{"compound": "rock-salt LaO", "space_group": "Fm-3m", "method": "r2SCAN", "area-averaged γ of the equilibrium crystal shape (ECS) [J/m2]": 0.91, "Wulff area fraction of the main facet family [%]": 67, "equilibrium crystal shape (ECS) flatness": 1, "Wulff shape elongation": 1, "formation energy of a 5 nm nanoparticle [eV per atom]": -2.925}
{"compound": "GdOCl", "space_group": "#187", "system": "face: (0 0 1)", "method": "r2SCAN", "area-averaged γ of the equilibrium crystal shape (ECS) [J/m2]": 0.55, "Wulff area fraction of the main facet family [%]": 43, "equilibrium crystal shape (ECS) flatness": 2.5, "Wulff shape elongation": 1, "sphericity of the Wulff shape": 0.82, "formation energy of a 5 nm nanoparticle [eV per atom]": -3.062}
{"compound": "Mg2Ir5B2As", "space_group": "#127", "method": "r2SCAN", "area-averaged γ of the equilibrium crystal shape (ECS) [J/m2]": 1.35, "Wulff area fraction of the main facet family [%]": 62, "equilibrium crystal shape (ECS) flatness": 1, "Wulff shape elongation": 1.44, "sphericity of the Wulff shape": 0.88, "formation energy of a 5 nm nanoparticle [eV per atom]": -0.313}
{"compound": "GdHTe", "space_group": "#187", "system": "face: (0 0 1)", "method": "r2SCAN", "area-averaged γ of the equilibrium crystal shape (ECS) [J/m2]": 0.79, "equilibrium crystal shape (ECS) flatness": 1, "Wulff shape elongation": 1.03, "sphericity of the Wulff shape": 0.93, "formation energy of a 5 nm nanoparticle [eV per atom]": -1.206, "{0001} Wulff area fraction [%]": 1}
{"compound": "KCuZrS3", "space_group": "#63", "method": "r2SCAN", "area-averaged γ of the equilibrium crystal shape (ECS) [J/m2]": 0.45, "Wulff area fraction of the main facet family [%]": 47, "equilibrium crystal shape (ECS) flatness": 1.2, "Wulff shape elongation": 1.12, "sphericity of the Wulff shape": 0.89, "formation energy of a 5 nm nanoparticle [eV per atom]": -1.411}
{"compound": "Hf2CoCu", "space_group": "Fm-3m", "method": "r2SCAN", "area-averaged γ of the equilibrium crystal shape (ECS) [J/m2]": 2.03, "equilibrium crystal shape (ECS) flatness": 1, "Wulff shape elongation": 1, "sphericity of the Wulff shape": 0.94, "formation energy of a 5 nm nanoparticle [eV per atom]": 0.024}
{"compound": "Sc2Rh5B2Te", "space_group": "P4/mbm", "method": "r2SCAN", "area-averaged γ of the equilibrium crystal shape (ECS) [J/m2]": 1.08, "Wulff area fraction of the main facet family [%]": 59, "equilibrium crystal shape (ECS) flatness": 1, "Wulff shape elongation": 1.28, "sphericity of the Wulff shape": 0.88, "formation energy of a 5 nm nanoparticle [eV per atom]": -0.656}
{"compound": "NpOS", "space_group": "#129", "system": "face: (0 0 1)", "method": "r2SCAN", "area-averaged γ of the equilibrium crystal shape (ECS) [J/m2]": 0.95, "Wulff area fraction of the main facet family [%]": 34, "equilibrium crystal shape (ECS) flatness": 1.46, "Wulff shape elongation": 1, "sphericity of the Wulff shape": 0.91, "formation energy of a 5 nm nanoparticle [eV per atom]": -2.720}
{"compound": "LiZnAlF6", "space_group": "P312", "method": "r2SCAN", "area-averaged γ of the equilibrium crystal shape (ECS) [J/m2]": 0.49, "equilibrium crystal shape (ECS) flatness": 2.42, "Wulff shape elongation": 1}
{"compound": "GaHf11N12", "space_group": "#187", "method": "r2SCAN", "area-averaged γ of the equilibrium crystal shape (ECS) [J/m2]": 0.87, "Wulff area fraction of the main facet family [%]": 73, "equilibrium crystal shape (ECS) flatness": 5.44, "Wulff shape elongation": 1, "sphericity of the Wulff shape": 0.59, "formation energy of a 5 nm nanoparticle [eV per atom]": -1.641}
{"compound": "NaVN2", "space_group": "#129", "method": "r2SCAN", "area-averaged γ of the equilibrium crystal shape (ECS) [J/m2]": 0.70, "Wulff area fraction of the main facet family [%]": 50, "equilibrium crystal shape (ECS) flatness": 2.6, "Wulff shape elongation": 1, "sphericity of the Wulff shape": 0.79, "formation energy of a 5 nm nanoparticle [eV per atom]": -0.821}
{"compound": "NiCuAl3", "space_group": "#156", "method": "r2SCAN", "area-averaged γ of the equilibrium crystal shape (ECS) [J/m2]": 1.59, "Wulff area fraction of the main facet family [%]": 33, "equilibrium crystal shape (ECS) flatness": 1, "Wulff shape elongation": 1.13, "formation energy of a 5 nm nanoparticle [eV per atom]": -0.277}